First-principles data

According to PET-MAD-S 1.6 (machine-learned potential), monoclinic Cs4Rb4ZnHgBi4 in #12 has a Voigt–Reuss–Hill shear modulus of 3.76 GPa, a Young's modulus (Voigt–Reuss–Hill average) of 9.91 GPa, a highest Γ-point phonon frequency of the simulation cell of 259.2 1/cm, a mixing energy relative to Cs2Rb2HgBi2 and Cs2Rb2ZnBi2 in the R-3m structure of 0.589 meV per atom, a ν (Hill average) of 0.319 and a v_L (polycrystal) of 1.815 km s⁻¹.
According to PBEsol, the (101) surface of Sr4CaZn in P4/mmm (11.5 Å film) has a vacuum work function of 2.59 eV.